First-principles data

| Compound | System | Functional | Remark | Bader charge on the adsorbate (net, positive for electron loss) [e] | Adsorbate-induced work function change [eV] |
|---|---|---|---|---|---|
| RuO4 on θ = 0.25 ML O (hcp hollows, 2×2) on Ru(0001) | adsorbed without dissociation, 0.99/nm² | r2SCAN+rVV10 | partly dissociated, with a bond stretched by over 18%; at best metastable, as a reacted form is lower in r2SCAN+rVV10 | -1.76 | 0.36 |